Computed values

r²SCAN run on cubic Rh (rhodium metal) (Fm-3m), freestanding (111) thin film (t = 1.1 nm), 5 layers of atoms, upper face decorated with ordered chlorine adatoms at an areal density of 8 nm⁻² (remark: not checked against measurements; the adsorbed atoms are so close that they probably repel and overlap; for the clean film: magnetic here, unlike the bulk, perhaps spuriously) finished: adsorption energy per Cl atom relative to ½ Cl2 (negative = bound, no ZPE) = -1.35 eV
RPBE on rescaled r2SCAN geometries run on Ir (Fm-3m), free-standing 0.68 nm thick (110) film, 5 atomic layers, with 9.5 Cl atoms/nm² adsorbed in an ordered layer on the top face (remark: not checked against measurements; the adsorbed atoms are so close that they probably repel and overlap) finished: adsorption energy per Cl atom relative to ½ Cl2 (negative = bound, no ZPE) = -1.21 eV